Computed values

monoclinic ZrSnSe4 (#10) by PBE+D3(BJ) -> calculated Eg 0.00 eV
orthorhombic Ta3Nb3C2N4 (#25), (2,2) superlattice by LDA -> E_f -1.33 eV/atom
hexagonal Cd2BiCl (#187) by GGA-PBE -> V/N 33.3 Å³/atom
orthorhombic MnWSi2 (#38) by GGA-PBEsol -> density of states N(E) averaged over approximately EF ± 0.4 eV 0.703 states/eV per atom
hexagonal Mn3Fe3Sn2 (#187) by MACE-MPA-0 (machine-learned potential) -> GH 43.75 GPa, VRH Young's modulus 109.4 GPa, elastic stiffness c11 149.7 GPa, elastic stiffness c12 63.61 GPa, elastic stiffness c13 28.95 GPa, elastic stiffness c33 125.3 GPa
Bi2SeTe2, sheet by GGA-PBEsol -> calculated Eg^dir 1.216 eV
InTe, sheet, two layers, turned 180°, Te over In by LDA -> calculated Eg 0.90 eV
CaLaBi (I4/mmm), 1 + 1 superlattice by GGA-PBEsol -> density of states N(E) averaged over approximately EF ± 0.4 eV 0.796 states/eV per atom